First-principles data

amorphous 2:1:3 indium-gallium-zinc oxide, metal atom (of those within 4 Å) whose 1s level changes most at interstitial H (charge +1) | HSE06 ΔSCF on r2SCAN geometries (remark: not checked against measurements; a learned potential made the glass; most sites include a lasting rearrangement of the glass) | scatter (1σ) of the core-level Zn 2p binding-energy shift (over 13 sites where that is Zn) 0.22 eV
low-density a-InGaZnO₄ model with ρ = 5.24 g·cm⁻³, metal atom (of those within 4 Å) whose 1s level changes most at an O vacancy (charge +2) | LAK ΔSCF on r2SCAN geometries (remark: not checked against measurements; a learned potential made the glass; some sites aren't minima in HSE06; most sites include a lasting rearrangement of the glass) | scatter (1σ) of the core-level Zn 2p binding-energy shift (over 21 sites where that is Zn) 0.52 eV
amorphous In-Zn oxide (In:Zn = 1:3), metal atom (of those within 4 Å) whose 1s level changes most at an O vacancy (charge +2) | r2SCAN ΔSCF (remark: not checked against measurements; a learned potential made the glass; some sites include a lasting rearrangement of the glass) | scatter (1σ) of the core-level Zn 2p binding-energy shift (over 31 sites where that is Zn) 0.26 eV